[DFT (r2SCAN)] Al (space group Fm-3m), Br at a substitutional site: relaxation volume in a 216-site supercell = 13.8 Å3, d_min(defect–Al) = 2.92 Å
[DFT (r2SCAN)] fcc Cu, Zn at a substitutional site (remark: the same calculation in PBEsol missed its lab check): defect relaxation volume = 1.9 Å3, slope of the defect formation energy versus biaxial strain in the (111) plane (tensile positive) = -25 meV/%, strain coefficient of the formation energy for uniaxial stress along [100], tension positive = -3 meV/%
[DFT (PBEsol)] 3C-SiC, B interstitial defect, in the lowest form on its migration path (remark: not checked against measurements): relaxation volume for q = +3, E_F at the VBM = 2.0 Å3, relaxation volume in charge state +3 with the Fermi level at the conduction band minimum = 0.1 Å3
[DFT (r2SCAN)] monoclinic HfO₂ (space group P2₁/c), S on the O site paired with a vacant O site, in the lowest form on its migration path (remark: a rival form or path lies close; not checked against measurements): relaxation volume for q = +2, E_F at the VBM = 8.5 Å3, relaxation volume in charge state +2 with the Fermi level at the conduction band minimum = 10.2 Å3
[hybrid DFT (HSE06)] α-Al₂O₃, P on the Al site, in its lowest form at each charge (remark: not checked against measurements): Ω_rel at q = 0 = 7.3 Å3, strain derivative of the formation energy in charge state 0 under tensile biaxial strain in the (001) plane = -73 meV/%, slope of defect formation energy vs. axial tensile strain, uniaxial stress in the [100] direction, q = 0 = -26 meV/%
[hybrid DFT (HSE06)] cubic In₂O₃, N interstitial defect, in its lowest form at each charge (remark: not checked against measurements): relaxation volume for q = +1, E_F at the VBM = 10.6 Å3, relaxation volume in charge state +1 with the Fermi level at the conduction band minimum = 16.6 Å3
[DFT (r2SCAN)] ZrSiO4 (space group I41/amd), vacancy of O next to interstitial H, in its lowest form at each charge (remark: not checked against measurements): relaxation volume for q = -1, E_F at the VBM = -1.0 Å3, relaxation volume in charge state -1 with the Fermi level at the conduction band minimum = -5.4 Å3, rate of change of the formation energy with equibiaxial tensile strain in (001), charge -1, Fermi level at the top of the valence band = 65 meV/%, strain derivative of the defect formation energy for uniaxial stress along [100] (tensile strain positive), charge state -1, E_F at the VBM, minimum over defect orientations = -23 meV/%, strain coefficient of the formation energy (tension positive) for uniaxial loading along [100] with free lateral relaxation, most positive over orientations, charge -1, Fermi level at E_V = 86 meV/%
[hybrid DFT (HSE06)] diamond cubic Si (space group Fd-3m), Be at a substitutional site, in its lowest form at each charge: relaxation volume for q = -1, E_F at the VBM = -6.5 Å3, relaxation volume in charge state -1 with the Fermi level at the conduction band minimum = -3.7 Å3, rate of change of the formation energy with equibiaxial tensile strain in (001), charge -1, Fermi level at the top of the valence band = 50 meV/%, strain derivative of the defect formation energy for uniaxial stress along [110] (tensile strain positive), charge state -1, E_F at the VBM, minimum over defect orientations = -1 meV/%, strain coefficient of the formation energy (tension positive) for uniaxial loading along [110] with free lateral relaxation, most positive over orientations, charge -1, Fermi level at E_V = 48 meV/%
[hybrid DFT (HSE06)] zinc-blende SiGe (space group F-43m), B on Ge's site next to Sb on Si's site, an ordered alloy, in its lowest form at each charge (remark: not checked against measurements): Ω_rel at q = 0 = -8.9 Å3, strain derivative of the formation energy in charge state 0 under tensile biaxial strain in the (001) plane = 61 meV/%, lowest slope of formation energy vs. tensile strain among defect orientations, uniaxial stress along [110], charge 0 = 23 meV/%, rate of change of the formation energy with uniaxial-stress tensile strain along [110], q = 0, highest value over orientations = 35 meV/%
[RPBE] ε-CoSi, vacant Si site (remark: not checked against measurements): defect relaxation volume = -2.0 Å3, difference in total spin moment between the defective and perfect supercells, M(defect) − M(perfect) = 0.0 Bohr magnetons, slope of the defect formation energy versus biaxial strain in the (001) plane (tensile positive) = 32 meV/%, strain coefficient of the formation energy for uniaxial stress along [100], tension positive = 11 meV/%
[DFT (r2SCAN)] Al₃Sc (space group Pm-3m), Pd on the Sc site: relaxation volume in a 216-site supercell = -1.7 Å3, d_min(defect–Al) = 2.52 Å, off-center displacement of the Pd defect atom = 0.65 Å, net atomic charge of the Pd defect atom from Bader analysis = -2.19 e
[DFT (r2SCAN)] Ni₂Al₃ (space group P-3m1), Co on the Ni site: relaxation volume in a 180-site supercell = -0.5 Å3, d_min(defect–Al) = 2.39 Å, net atomic charge of the Co defect atom from Bader analysis = -3.29 e
[DFT (r2SCAN)] Mo3Al (space group Pm-3n), F migration by the interstitial mechanism, at the highest saddle for diffusion in three dimensions, F next to 3 Mo and 2 Al (remark: rough, from a coarse k-mesh): defect relaxation volume = 11.3 Å3
[DFT (PBEsol)] rutile SnO2 (space group P42/mnm), Cl on O's site next to a vacancy of O, in the lowest form on its migration path (remark: a rival form or path lies close; not checked against measurements): relaxation volume for q = +3, E_F at the VBM = 11.0 Å3, relaxation volume in charge state +3 with the Fermi level at the conduction band minimum = 36.8 Å3
[hybrid DFT (HSE06)] zinc-blende GaP (space group F-43m), vacancy of P, in its lowest form at each charge (remark: not checked against measurements): relaxation volume for q = +1, E_F at the VBM = -6.0 Å3, relaxation volume in charge state +1 with the Fermi level at the conduction band minimum = -9.2 Å3, minimum dE_f/dε over defect orientations for biaxial tensile strain in the (001) plane, q = +1, E_F at the VBM = 25 meV/%, maximum dE_f/dε over defect orientations for biaxial tensile strain in the (001) plane, q = +1, E_F at the VBM = 62 meV/%, strain derivative of the defect formation energy for uniaxial stress along [110] (tensile strain positive), charge state +1, E_F at the VBM, minimum over defect orientations = -8 meV/%, strain coefficient of the formation energy (tension positive) for uniaxial loading along [110] with free lateral relaxation, most positive over orientations, charge +1, Fermi level at E_V = 68 meV/%
[DFT (r2SCAN)] C (space group Fd-3m), Mn at a substitutional site, in its lowest form at each charge: relaxation volume for q = +1, E_F at the VBM = 9.1 Å3, relaxation volume in charge state +1 with the Fermi level at the conduction band minimum = 9.9 Å3, rate of change of the formation energy with equibiaxial tensile strain in (001), charge +1, Fermi level at the top of the valence band = -458 meV/%, formation energy change per unit tensile strain under [110] uniaxial stress, q = +1, E_F at the valence band maximum = -226 meV/%
[hybrid DFT (HSE06)] anatase (TiO₂), F interstitial defect, in the lowest form on its migration path (remark: a rival form or path lies close; not checked against measurements): relaxation volume for q = +1, E_F at the VBM = 5.2 Å3, relaxation volume in charge state +1 with the Fermi level at the conduction band minimum = 5.0 Å3
[hybrid DFT (HSE06)] wurtzite GaN (space group P6₃mc), Ta on the Ga site, in its lowest form at each charge (remark: not checked against measurements): relaxation volume for q = +1, E_F at the VBM = 6.1 Å3, relaxation volume in charge state +1 with the Fermi level at the conduction band minimum = 12.2 Å3, rate of change of the formation energy with equibiaxial tensile strain in (001), charge +1, Fermi level at the top of the valence band = -182 meV/%, strain derivative of the defect formation energy for uniaxial stress along [100] (tensile strain positive), charge state +1, E_F at the VBM, minimum over defect orientations = -82 meV/%, strain coefficient of the formation energy (tension positive) for uniaxial loading along [100] with free lateral relaxation, most positive over orientations, charge +1, Fermi level at E_V = -52 meV/%
[hybrid DFT (HSE06)] monoclinic Ga₂O₃, vacant Ga site, in its lowest form at each charge (remark: not checked against measurements): relaxation volume for q = -3, E_F at the VBM = 4.5 Å3, relaxation volume in charge state -3 with the Fermi level at the conduction band minimum = -17.7 Å3, rate of change of the formation energy with equibiaxial tensile strain in (001), charge -3, Fermi level at the top of the valence band = 20 meV/%, formation energy change per unit tensile strain under [100] uniaxial stress, q = -3, E_F at the valence band maximum = -78 meV/%
[DD-r2SCAN] low quartz (SiO₂), Ir on the Si site, in its lowest form at each charge (remark: not checked against measurements): relaxation volume for q = -1, E_F at the VBM = 12.9 Å3, relaxation volume in charge state -1 with the Fermi level at the conduction band minimum = -7.8 Å3
[RPBE] 3C-Ag, Pd at a substitutional site (remark: the same calculation in PBEsol missed its lab check): defect relaxation volume = -3.9 Å3, slope of the defect formation energy versus biaxial strain in the (111) plane (tensile positive) = 21 meV/%, strain coefficient of the formation energy for uniaxial stress along [100], tension positive = 3 meV/%
[DFT (PBEsol)] rocksalt TaC (space group Fm-3m), Sc on the Ta site (remark: not checked against measurements): defect relaxation volume = 1.1 Å3, slope of the defect formation energy versus biaxial strain in the (001) plane (tensile positive) = -39 meV/%, strain coefficient of the formation energy for uniaxial stress along [100], tension positive = -17 meV/%
[DFT (r2SCAN)] α-Ti (space group P6₃/mmc), Cd at a substitutional site (remark: the same calculation in PBEsol missed its lab check): defect relaxation volume = 2.5 Å3, slope of the defect formation energy versus biaxial strain in the (001) plane (tensile positive) = 9 meV/%, strain coefficient of the formation energy for uniaxial stress along [100], tension positive = 3 meV/%
[DD-r2SCAN] beta-Si₃N₄ (space group P6₃/m), Mg on the Si site, in its lowest form at each charge (remark: not checked against measurements): Ω_rel at q = 0 = 10.3 Å3